Computed values

1. 4H-SiC, Sc incorporated on the Si sublattice adjacent to vanadium incorporated on the Si sublattice, 4H polytype, charge -1, spin 1/2, on the quasi-cubic site of Si and the quasi-cubic site of Si, about C1 symmetry, nucleus: Si with 4 C at 1.83 to 1.91 Å, 3.09 Å from the atom with the most spin: r2SCAN on HSE06 geometries net spin on the atom (in its Voronoi cell) 0.008 electrons
2. monoclinic HfO2 (P2_1/c), Lu incorporated on the Hf sublattice adjacent to Sc incorporated on the Hf sublattice, charge -1, spin 1/2, about C1 symmetry, nucleus: Hf with 7 O at 2.04 to 2.23 Å, 2.2 Å from the atom with the most spin: DD-PBE0 on HSE06 geometries (remark: this charge is never the stable one) net spin on the atom (in its Voronoi cell) -0.012 electrons
3. c-Si, substitutional Sb adjacent to substitutional Se, charge 0, spin 1/2, about C3v symmetry, nucleus: Si with 4 Si at 2.36 Å, 4.46 Å from the atom with the most spin, mean of 3 alike: PBEsol on HSE06 geometries (remark: probably depends on the cell's size) net spin on the atom (in its Voronoi cell) 0.003 electrons